* beta-silicon nitride (P63/m, hexagonal), arsenic at the nitrogen position, charge 0, on the N site with 3 Si at 1.73 to 1.74 Å, atom: As with 3 Si at 2.16 to 2.19 Å and 2 N at 2.78 to 2.79 Å, part of the defect: r²SCAN Bader charge of As (ground state) -1.64 e
* ZB gallium arsenide, fluorine at the arsenic position, charge +2, atom: As with 4 Ga at 2.39 to 2.49 Å, 4.7 Å from the defect: r²SCAN Bader charge of As (ground state) -0.65 e, change in the Bader charge of As (from the perfect crystal) 0.02 e